DFT results

Q: What does RPBE//r²SCAN+rVV10 give for the etch step (*O)SiF3 + H2O(g) → *OH + SiF3(OH)(g) (H2O breaking the last Si-O back bond; once the site has reacted with 2 HF) on amorphous SiO2 with 4.1 F per nm² (at the Si that starts bonded to F at 1.56, F at 1.57, F at 1.57 and O at 1.60 Å, whose 1.60 Å bond breaks, 1.45 nm² cell) (remark: not checked against measurements; one patch of a glass that a learned potential made; one site of one small amorphous model; the surface is metastable, as it has a lower form)?
A: The energy of adsorption before reaction (negative = favourable) is -0.37 eV, the reaction energy from separated reactants to separated products is -0.26 eV, the E(adsorbed products) − E(separated reactants) is 0.06 eV and the desorption energy of the gas-phase product is -0.32 eV.

Q: What does RPBE//r²SCAN+rVV10 give for the reaction AlMe3 → AlMe2* + Me* (dissociative adsorption) on pristine InAs(110) surface (surface supercell of 1.57 nm²) (remark: not checked against measurements)?
A: The ΔE_ads before reaction (negative if bound) is -0.08 eV, the E_rxn (product vs. separated reactants) is 0.15 eV and the best-site reaction energy, separated reactants to product (best of the sites found) is -0.08 eV.

Task: estimate the HSE06-D3(BJ)//r²SCAN+rVV10 result for the etch step (*Ge)GeCl3 + HCl(g) → *GeH + GeCl4(g) (HCl breaking the last Ge-Ge back bond; once the site has reacted with 2 Cl2) on Cl-covered Si0.5Ge0.5(100) surface (2×1, 1 Cl on each dimer atom) (at the Ge initially coordinated to three Cl (2.17, 2.17, 2.18 Å) and one Ge (2.57 Å), cleavage of its 2.57 Å bond, 1.22 nm² surface cell) (remark: not checked against measurements; includes the strain of a crowded layer; one random arrangement of the alloy).
Answer: energy of adsorption before reaction (negative = favourable) -0.22 eV

Task: estimate the RPBE//r²SCAN+rVV10 result for the reaction O-H* + SnCl4 → O-SnCl3* + HCl (first ligand exchange) on hydroxylated bixbyite In2O3(111) with 3.4×10¹⁴ cm⁻² bridging OH groups (surface supercell of 1.78 nm²) (remark: not checked against measurements).
Answer: ΔE_ads before reaction (negative if bound) -0.17 eV, reaction energy from separated reactants to separated products 0.67 eV, E_rxn at the most stable site found (separated products vs. separated reactants) 0.26 eV, reaction energy to the adsorbed product state, referenced to the separated reactants, before desorption 0.55 eV and E_des of the gaseous product 0.13 eV

Task: estimate the RPBE//r²SCAN+rVV10 result for the etch step NF3(g) → 3 F (each on 1 Si) + N (on 1 N), with the surface's Si-N parted, and Si-N and Si-N formed (NF3 breaking its N-F bond) on β-Si3N4(0001) (clean surface) (in-plane cell area of 1.50 nm²) (remark: not checked against measurements; the surface is metastable, as it has a lower form).
Answer: energy of adsorption before reaction (negative = favourable) 0.13 eV and energy of reaction (infinitely separated reactants to product) -11.79 eV

Task: estimate the r²SCAN+rVV10 result for the reaction SiCl3CH3(g) → SiCl2CH3* + Cl* (dissociative adsorption) at the two atoms of one dimer (bare Si and bare Si) on otherwise H-covered 3C-SiC(001)-2×1 (1.52 nm² cell) (remark: not checked against measurements).
Answer: ΔE_ads before reaction (negative if bound) -0.55 eV and E_rxn (product vs. separated reactants) -2.81 eV

Q: What does rev-vdW-DF2//r²SCAN+rVV10 give for the reaction Si-H* + Si(NMe2)4 → Si-Si(NMe2)3* + HNMe2 (ligand exchange on a hydrogen-ended surface) on Si(100)-(2×1), with one H on each dimer atom (1.18 nm² cell) (remark: not checked against measurements)?
A: The pre-reaction adsorption energy (negative = energetically favorable) is -0.61 eV, the reaction energy from separated reactants to separated products is -0.01 eV, the ΔE_rxn from separated reactants to products still adsorbed on the surface is -0.40 eV and the desorption energy E_des of the gaseous product is 0.39 eV.

Task: estimate the RPBE//r²SCAN+rVV10 result for the reaction O-H* + InMe2(dmp) → O-InMe(dmp)* + CH4 (first ligand exchange; dmp = 3-dimethylaminopropyl) on hydroxylated wz-ZnO(0001) with 5.6 bridging OH per nm² (surface supercell of 1.08 nm²) (remark: not checked against measurements; the polar slab has an unscreened field).
Answer: ΔE_ads before reaction (negative if bound) 0.28 eV, reaction energy from separated reactants to separated products -0.70 eV, E_rxn at the most stable site found (separated products vs. separated reactants) -0.77 eV, reaction energy to the adsorbed product state, referenced to the separated reactants, before desorption -0.31 eV and E_des of the gaseous product -0.39 eV

Q: What does RPBE//r²SCAN+rVV10 give for the reaction Si3H8(g) → Si3H7* + H* (dissociative adsorption) at the two atoms of one dimer (bare Ge and bare Ge) on bare Ge(001)-2×1 surface (surface supercell of 2.56 nm²) (remark: not checked against measurements)?
A: The ΔE_ads before reaction (negative if bound) is 0.49 eV and the E_rxn (product vs. separated reactants) is -0.64 eV.

Task: estimate the ωB97M-V//r²SCAN+rVV10 result for the reaction O-SiH2(NEt2)* + H2O → O-SiH2(OH)* + HNEt2 (co-reactant's ligand exchange; following O-H* + SiH2(NEt2)2 → O-SiH2(NEt2)* + HNEt2; the grafted Si is bonded to one O of the surface) on hydroxylated monoclinic HfO2(-111), with 2.3 terminal OH and 2.3 bridging OH per nm² (1.31 nm² cell) (remark: not checked against measurements).
Answer: ΔE_ads before reaction (negative if bound) -1.28 eV, reaction energy from separated reactants to separated products -0.38 eV and E_rxn at the most stable site found (separated products vs. separated reactants) -0.52 eV

Q: What does rev-vdW-DF2//r²SCAN+rVV10 give for the reaction O-Sn(tBu)(NMe2)2* + H2O → O-Sn(tBu)(NMe2)(OH)* + HNMe2 (co-reactant's ligand exchange; following O-H* + Sn(tBu)(NMe2)3 → O-Sn(tBu)(NMe2)2* + HNMe2; the grafted Sn is bonded to one O of the surface) on hydroxylated rutile SnO2(110) (4.7 terminal OH nm⁻², 4.7 bridging OH nm⁻²) (surface supercell of 1.29 nm²) (remark: not checked against measurements; sensitive to the slab's thickness)?
A: The ΔE_ads before reaction (negative if bound) is -0.58 eV and the E_rxn at the most stable site found (separated products vs. separated reactants) is -0.28 eV.

Task: estimate the HSE06-D3(BJ)//r²SCAN+rVV10 result for the ligand transfer F* + HCOOH → HCOO* + HF, which hands HCOO to a top Sc atom (originally bonded to 5 F) on (100) ScF3 at the fivefold site (cell area 1.62 nm²) (remark: not checked against measurements).
Answer: adsorption energy of the reactant in the initial state, negative when bound -1.74 eV, reaction energy to the adsorbed products, referenced to the separated reactants, excluding desorption -1.36 eV and ΔE (separated reactants → separated products, most stable surface structure found) -0.73 eV